- LiZnNO$_4$ (I$\bar{4}$): HSE06 hybrid DFT (remark: without LO-TO splitting) highest-frequency Γ mode without LO–TO splitting 1030 cm⁻¹
- NaCd$_2$GaSe$_3$S (Cm): DFT (PBEsol) (remark: without LO-TO splitting) highest-frequency Γ mode without LO–TO splitting 333 cm⁻¹
- K$_2$TlVSe$_4$ (I$\bar{4}$2m), +1% uniaxial strain along [001]: PET-OMat-S+D3(BJ) (machine-learned potential) (remark: without LO-TO splitting) highest-frequency Γ mode without LO–TO splitting 369 cm⁻¹
- Ti3TaAl2N2 (P3m1): DFT (PBEsol) (remark: without LO-TO splitting) highest-frequency Γ mode without LO–TO splitting 610 cm⁻¹